DFT results

formula; space group; theory; remark; ΔH_mix relative to ZrO2 (P42/nmc) and SnO2 (P42/nmc) [meV per atom]
ZrSnO4; I4_1/a; DFT (r2SCAN); doubtful: the cell and its end members may not have kept one structure; -20.60